DFT results

| Formula | System | Method | Remark | Result |
|---|---|---|---|---|
| interstitial oxygen near the interface between amorphous HfO2 and the underlying amorphous SiO2 | 2.2 Å into the amorphous SiO2 from interface 2, bonded to 1 O + 1 Si at charge 0, bonded to 1 Hf + 1 Si at charge -2 | r²SCAN | one site in one model; includes a wider rearrangement of the stack; not converged with the cell's size; the same calculation in HSE06 missed its lab check | Fermi level above the amorphous HfO2 VBM at which charge states 0 and -2 have equal formation energy 0.63 eV |
| oxygen vacancy near the a-HfO2/a-Al2O3 interface | at a depth of 5.1 Å in amorphous Al2O3 from interface 2, 3-fold coordinated by Al | HSE06 | one site in one model; a metastable level; not converged with the cell's size; this method missed its lab check | Fermi level above the amorphous HfO2 VBM at which charge states +1 and 0 have equal formation energy 3.29 eV; E_C − E_t (+1/0, a-HfO2) 2.26 eV; Fermi level above the amorphous Al2O3 VBM at which charge states +1 and 0 have equal formation energy 3.25 eV; E_C − E_t (+1/0, a-Al2O3) 2.19 eV |